Calculated properties

1. wurtzite ZnO (P6₃mc, hexagonal), Ag incorporated on the Zn sublattice next to N incorporated on the O sublattice, charge -1, spin 1/2, about C3v symmetry, nucleus: Zn with 1 N at 1.92 Å and 3 O at 1.99 to 2.02 Å, 1.92 Å from the atom with the most spin, mean of 3 alike: r²SCAN on HSE06 geometries quadrupole coupling constant of ⁶⁷Zn -18.4 MHz, local spin population from Voronoi analysis 0.014 electrons